DFT results

According to the study of a defect (r²SCAN+rVV10, against HSE06's band edges), a Mg_i center in As2Te2S (R-3m) has a defect formation enthalpy at mid-gap E_F under the growth conditions most favourable to the defect of 2.21 eV and a midgap interstitial formation energy E_form relative to the elemental phase of -0.88 eV. At the r2SCAN level, CaAl2Si2(10-12) (P-3m1) shows a work function of 3.18 eV. At the r2SCAN level, Zr8C4O3 (C2/m) shows a formation energy from the elements of -1.72 eV/atom. At the r2SCAN level, Nb2Au (I4/mmm) shows a net magnetic moment μ of 0.00 μB per atom. According to r2SCAN, YGeO (P4/nmm) has a ρ_calc of 5.31 g/cm3, a formation energy with respect to competing phases of 52 meV per atom, a cohesion energy of 5.94 eV/atom and an electronic density of states at the Fermi level N(E_F) of 0.19 per eV per atom. At the r²SCAN+rVV10 level, CuMgInTe3(130) (C2221) shows a surface formation energy of 0.47 J/m². At the r²SCAN with the RPA's correction level, SrPtSi3 (I4mm) shows an average vacancy-set energy with RPA correction of 1.65 eV. At the r2SCAN level, NiAs-type scandium monotelluride shows a net magnetic moment μ of 0.00 μB per atom. At the HSEsol level, Li24RuNb7O28 (P1) shows a mean atomic volume of 9.4 Å3/atom. According to r²SCAN+rVV10, Tl2HfSe3(10-1) (P21/m) has a surface formation energy of 0.26 J/m². At the r2SCAN level, YZr4N4(310) (I4/m) shows a work function of 2.73 eV. According to r²SCAN+U, Li3Ni4SbO8(10-1) (C2/m) has a surface formation energy of 1.67 J/m². According to r²SCAN+rVV10, CsI4 (P21/c) has a ρ_calc of 4.66 g/cm3, a formation energy with respect to competing phases of -7 meV per atom and a cohesion energy of 2.09 eV/atom. At the r²SCAN+rVV10 level, CdZn2Te3(010) (Cc) shows a surface formation energy of 0.41 J/m². At the RPBE level, Hf2Ta2Al3 (P6/mmm) (remark: −1.79 eV and −1.93 eV on other faces) shows a ΔE_OH* (RPBE) of -1.683 eV. At the r²SCAN+rVV10 level, Sc2TcAg (P4/mmm) shows a bulk modulus B_0 of 106 GPa.